First-principles data

Within HSE06, Ir2 Rh1 V1 (space group P4/mmm, tetragonal) (+1% biaxial strain in the (110) plane) is found to have a calculated band gap of 0.00 eV. Within r2SCAN+D3(BJ), ordered K1.5Na0.5HOCl (space group Pm, monoclinic) is found to have a mean electronic relative permittivity of 2.282 and a long-wavelength refractive index (mean over directions) of 1.511. Pb3 Se4 Sn2 Te1 (space group R3m, rhombohedral) (+2.25% shear strain between [0001] and [1-100]) was studied in HISS, where its calculated band gap equals 0.60 eV. Hf1 N4 Ti2 V1 (space group Pmmm, orthorhombic) was studied in PET-MAD-S 1.6 (machine-learned potential), where its lowest optical phonon at the zone centre (negative if imaginary) equals -157.4 cm⁻¹. Within r²SCAN, Bi3 O10 Sb1 Si2 (space group P1, triclinic) is found to have an energy of formation of -1.97 eV/atom. Within r2SCAN+D3(BJ), PtSSe (space group C2/m) is found to have a shortest distance from Se to its first shell of neighbours of 2.499 Å and a longest distance from Se to its first shell of neighbours of 2.509 Å. Within r²SCAN, C1 Ga4 O4 (space group Cmc21, orthorhombic) is found to have a mean electronic relative permittivity of 3.799 and a long-wavelength refractive index (mean over directions) of 1.949. Al1 Mn1 Ni1 Ti1 (space group F-43m, cubic) was studied in PET-OMat-S (machine-learned potential), where its longitudinal speed of sound in a polycrystal equals 6.949 km/s, its transverse speed of sound in a polycrystal equals 3.808 km/s and its elastic Debye temperature equals 543.3 K. Within r²SCAN, K1 Lu1 Se2 (space group P-3m1, trigonal) (+2% biaxial strain in the (10-10) plane) (remark: without LO-TO splitting) is found to have a top optical phonon of 181 cm-1. Ca2 Mg1 S3 (space group P-3m1, trigonal) was studied in WC, where its mean electron mass equals 0.44 m_e. Within HSE06, Ag4 Y1 Zn2 (space group I4/mmm, tetragonal) is found to have a calculated band gap of 0.00 eV. B1 Ga1 S4 Sr1 (space group P4/nbm, tetragonal) was studied in r2SCAN+D3(BJ)-ATM+SOC, where its volume equals 22.3 Å³/atom.